Simulation summary

When baddeleyite-type NbNO (P21/c) is calculated with RPBE (remark: doubtful: it includes the strain energy of another functional's geometry), the formation energy is -1.57 eV atom⁻¹.
When Pb substituting for Si (site 3 of 3) in Si6C5Ge (P31m) (1 in 18) is calculated with r2SCAN meta-GGA, the unit-cell parameter a is 5.623 Å, the cell parameter along the c axis is 5.306 Å, the average distance from the dopant site to its 3 nearest neighbors is 2.262 Å and the volume change per atom is 3.001 %.
We ran DFT (PBEsol) on the neutral nitrogen vacancy (site 2 of 6) in InGa$_{2}$N$_{3}$ (No. 156) (36-atom cell, from the pure elements) and found that its formation enthalpy is 3.48 eV.
When a (001) slab of rocksalt InN (No. 225) (9.3 Å film) is calculated with DFT (PBE) (remark: doubtful: it includes the strain energy of another functional's geometry), the surface energy γ is 0.67 J/m².